First-principles data

Crystal & Symmetry & Case & Method & Remark & Result \\
\hline
CaF2 & Pnma & Sc substituting for Ca, 1 in 8 & r2SCAN+D3(BJ)-ATM & - & substitution energy 2.33 eV \\
LaIr$_2$Al$_2$ & - & (100) thin film, around 8 Å in thickness, indices relative to the ordered structure's axes & HISS & - & work function 4.03 eV \\
Si$_2$CGe & #8 & Ge$_\text{Si}^{0}$ center (site 8 of 8), 48-atom cell, μ$_i$ = μ$_i$(pure element) & r²SCAN & - & formation energy 0.35 eV \\
GeSb$_2$Te$_4$ & - & freestanding sheet & r²SCAN & - & lattice constant a 4.243 Å; height between the outermost atoms 11.12 Å \\
Zr$_4$AlC$_2$Sb & #187 & - & r²SCAN & - & volume 17.7 Å³/atom \\
ScZr$_3$Ru$_4$ & #166 & (10-10) surface, 5.3 Å slab & HSE & doubtful: it includes the strain energy of another functional's geometry & surface energy 2.60 J/m2 \\
CsKIn$_2$I$_4$ & #10 & K$_\text{In}^{0}$ center (site 2 of 2), 32-atom cell, μ$_i$ = μ$_i$(pure element) & r²SCAN & - & formation energy -2.46 eV \\
Sc$_8$Si$_4$CN & #65 & - & r²SCAN & - & formation energy -0.96 eV/atom \\
La$_2$CN$_3$Cl & #65 & V$_\text{La}^{0}$ center (6-fold site), cell size N$_{atoms}$ = 28 & r2SCAN+rVV10 & - & calculated gap between filled and empty levels 0.729 eV \\
LiSiGeAs$_3$ & #9 & - & PET-MAD-S 1.6 (machine-learned potential) & - & formation energy -0.24 eV/atom \\
LiMoOsAl & F-43m & (110) surface, 8.5 Å film & HSE & - & work function 4.03 eV \\
TiCu2Al & Fm-3m & Re substituting for Ti, 1 in 8 & HSEsol & - & density of states within about 0.4 eV of the Fermi level 0.354 states/eV per atom \\